Ti2Pd2InSb [Fdd2], cadmium substituting for indium, 1 in 4; HSE06 (remark: doubtful: it includes the strain energy of another functional's geometry); substitution energy: 1.35 eV
Cs3ZnH5 [I4/mcm], boron substituting for zinc, 1 in 4; r2SCAN; substitution energy: 0.85 eV
Mg12PtIn3 [P4/mmm], Cd substituting for In (site 2 of 2), 1 in 6; PBEsol; substitution energy: 0.11 eV
Ba4Mg3 [I4/mmm], strontium substituting for barium (4-fold site), 1 in 20; PBEsol; substitution energy: -0.01 eV